First-principles data

## Zn substituting for Al near the a-Al2O3/a-InGaZn4O7 interface, site in the amorphous Al2O3 film, 0.9 Å off interface 2, CN = 5 (O)
TASK results
remark: one site in one model; one charge is only metastable; the glass itself may hold the carrier; involves a charge at which the stack's own anions bond to each other; not converged with the cell's size; the same calculation in HSE06 missed its lab check
E(+1/0) − E_V, with E_V of amorphous InGaZn4O7: -0.36 eV